DFT results

tetragonal Zr4VGe3 (No. 140) was studied in PBEsol, where its computed band gap equals 0.00 eV.
CaFe2Si2 (I4/mmm) (at 2 GPa) was studied in SCAN, where its computed band gap equals 0.00 eV.